{"compound": "CdCl2", "space_group": "Pnnm", "system": "on the lattice of CaCl2", "method": "PBEsol", "remark": "doubtful: a control may not isolate what it is meant to, or may not be quite as described", "mean distance d_avg of the 6 nearest atoms from the Cd site [angstrom]": 2.709}